{"formula": "TaNb6Ru7", "sg": "P-1", "xc": "GGA-PBEsol", "density of states within about 0.4 eV of the Fermi level [states/eV per atom]": 0.570}
{"formula": "Nb10Si7", "sg": "#162", "xc": "LDA", "density of states within about 0.4 eV of the Fermi level [states/eV per atom]": 0.509}
{"formula": "Al2Mo5Ti", "sg": "#115", "case": "point defect Si_Al, 1 in 8", "xc": "vdW-DF2", "density of states within about 0.4 eV of the Fermi level [states/eV per atom]": 0.624}
{"formula": "CoSn2Zr6", "sg": "#189", "xc": "MS0", "density of states within about 0.4 eV of the Fermi level [states/eV per atom]": 1.022}
{"formula": "ordered Ca4LaY3Te7.5S0.5", "sg": "#8", "xc": "HSE06", "density of states within about 0.4 eV of the Fermi level [states/eV per atom]": 0.364}
{"formula": "InSn5Y8", "sg": "#82", "case": "point defect V_Y^{0} (site 1 of 2), 28-atom cell", "xc": "r²SCAN", "remark": "doubtful: the average over energy may be far from the value at the Fermi level itself, and can even change the other way", "density of states within about 0.4 eV of the Fermi level [states/eV per atom]": 0.548}
{"formula": "NiSiTi", "sg": "#189", "xc": "LDA", "density of states within about 0.4 eV of the Fermi level [states/eV per atom]": 0.685}
{"formula": "orthorhombic ruthenium diboride", "case": "vanadium dopant on a Ru site, 1 in 8", "xc": "GGA-PBEsol", "density of states within about 0.4 eV of the Fermi level [states/eV per atom]": 0.204}
{"formula": "hexagonal vanadium diboride", "case": "point defect S_B, 1 in 16", "xc": "GGA-PBEsol", "density of states within about 0.4 eV of the Fermi level [states/eV per atom]": 0.513}
{"formula": "NiPd2Sc", "sg": "#123", "case": "point defect V_Ni^{0}, 32-atom cell", "xc": "r²SCAN", "density of states within about 0.4 eV of the Fermi level [states/eV per atom]": 0.656, "spin polarisation near the Fermi level [%]": -42.63, "largest spin moment on one atom [μB]": 0.463}
{"formula": "ordered Hf0.5Zr0.5As0.5P0.5", "sg": "#187", "case": "point defect V_Hf^{0}, 32-atom cell", "xc": "HSE06", "density of states within about 0.4 eV of the Fermi level [states/eV per atom]": 0.304}
{"formula": "TaNbV2N4", "sg": "P-6m2", "case": "C substituting for N (next to 3 Ta and 3 V), 1 in 16", "xc": "HSE06", "density of states within about 0.4 eV of the Fermi level [states/eV per atom]": 0.229}
{"formula": "Ag14InSn", "sg": "P4/mmm", "xc": "GGA-PBEsol", "density of states within about 0.4 eV of the Fermi level [states/eV per atom]": 0.282}
{"formula": "cobalt monosilicide (CoSi)", "sg": "#14", "case": "point defect Ir_Co, 1 in 16", "xc": "HISS", "density of states within about 0.4 eV of the Fermi level [states/eV per atom]": 0.097}
{"formula": "Ni2P2U", "sg": "#139", "xc": "WC", "density of states within about 0.4 eV of the Fermi level [states/eV per atom]": 1.619, "largest spin moment on one atom [μB]": 0.000}
{"formula": "As4Ca2CoNi3", "sg": "#21", "case": "point defect Pd_Ni (4-fold site), 1 in 9", "xc": "GGA-PBEsol", "density of states within about 0.4 eV of the Fermi level [states/eV per atom]": 0.554, "spin polarisation near the Fermi level [%]": -12.56, "net spin moment of the cell [μB]": 4.024, "largest spin moment on one atom [μB]": 1.034}